DFT results

Crystal; Space group; Theory; Result
BaCa2Au2; Cmc21; r²SCAN; "Im ε_inter at ħω = 3 eV 2.0; Im ε_inter at ħω = 5 eV 5.3"
yttrium aluminum germanide (YAl3Ge3); R-3, No. 148; r²SCAN; "Im ε_inter at ħω = 3 eV 24; Im ε_inter at ħω = 5 eV 12"
Y-Sc-Mg-Au compound YScMg2Au4; R-3m, No. 166; r²SCAN; "Im ε_inter at ħω = 3 eV 7.7; Im ε_inter at ħω = 5 eV 6.4"
Zr2AsSe6; C2/m, No. 12; r²SCAN+rVV10; "Im ε_inter at ħω = 0.5 eV 11; Im ε_inter at ħω = 0.75 eV 8.1; Im ε_inter at ħω = 1 eV 4.5; Im ε_inter at ħω = 1.25 eV 2.9; Im ε_inter at ħω = 1.5 eV 8.7; Im ε_inter at ħω = 2 eV 7.9"
barium germanide (Ba3Ge5); Cmcm, No. 63; r²SCAN; "Im ε_inter at ħω = 0.5 eV 16; Im ε_inter at ħω = 0.75 eV 23; Im ε_inter at ħω = 1 eV 13; Im ε_inter at ħω = 1.25 eV 13; Im ε_inter at ħω = 1.5 eV 11; Im ε_inter at ħω = 2 eV 9.3"
Y-Pt-Al compound YPt3Al2; P63/mmc, No. 194; r²SCAN; "Im ε_inter at ħω = 3 eV 9.7; Im ε_inter at ħω = 5 eV 7.6"
Zr-Ti-Co-Rh compound Zr2Ti5Co2Rh; P4/mbm, No. 127; r²SCAN; "Im ε_inter at ħω = 0.5 eV 86; Im ε_inter at ħω = 0.75 eV 63; Im ε_inter at ħω = 1 eV 48; Im ε_inter at ħω = 1.25 eV 35; Im ε_inter at ħω = 1.5 eV 33; Im ε_inter at ħω = 2 eV 25"
actinium iridium bromide (Ac2IrBr); R-3m, No. 166; r²SCAN+rVV10; "Im ε_inter at ħω = 3 eV 8.4; Im ε_inter at ħω = 5 eV 5.6"
Y2Ir2Sn; Immm; r²SCAN; "Im ε_inter at ħω = 0.5 eV 65; Im ε_inter at ħω = 0.75 eV 31; Im ε_inter at ħω = 1 eV 19; Im ε_inter at ħω = 1.25 eV 15; Im ε_inter at ħω = 1.5 eV 15; Im ε_inter at ħω = 2 eV 13"
La4Pd2O; I4/mmm; r²SCAN; "Im ε_inter at ħω = 0.5 eV 53; Im ε_inter at ħω = 0.75 eV 31; Im ε_inter at ħω = 1 eV 22; Im ε_inter at ħω = 1.25 eV 16; Im ε_inter at ħω = 1.5 eV 12; Im ε_inter at ħω = 2 eV 14"
Y6AuSe2S3; C2/m, No. 12; r²SCAN; "Im ε_inter at ħω = 3 eV 3.2; Im ε_inter at ħω = 5 eV 4.3"
La3PdIn5; P-62m; r²SCAN; "Im ε_inter at ħω = 3 eV 11; Im ε_inter at ħω = 5 eV 7.6"